NiNb2S4TeSe (P-1) / DFT-PBEsol (remark: doubtful: it includes the strain energy of another functional's geometry) / mixing enthalpy with respect to C2/m NiNb2S4Se2 and C2/m NiNb2S4Te2: -1.198 meV atom⁻¹